Computed values

α-cristobalite SiO2(101) with 4.9 single silanols per nm², band of the Si-O stretch of OH bonded to Si (mixed with the bend of OH bonded to Si; motion of the slab's own bonds; the lower in wavenumber of 2 such; one mode per cell) at the reacting site after the step O-H* + Hf(MeCp)2Me(OMe) → O-Hf(MeCp)Me(OMe)* + MeCpH, 1.6 nm² cell | r2SCAN+rVV10 (remark: the product may have lower forms) | ⟨d⟩ of the stretching bonds 1.628 Å | interatomic force constant along the bond axis, from the Cartesian Hessian 26.3 eV/Å² | relative weight of the specified vibration in the band 54 %